We ran r2SCAN+rVV10//rev-vdW-DF2 on the loss of one H atom from adsorbed BH₃ to the Ru(0001) surface, leaving BH₂* and H*, at an oxygen precoverage of 11.8 atoms per nm² (in-plane cell area 1.02 nm²) (remark: the same calculation in rev-vdW-DF2 missed its lab check on clean surfaces' barriers; any barrier to entering the layer is left out) and found that its transition-state level on the energy profile, with the gas-phase reactant as zero is -1.62 eV.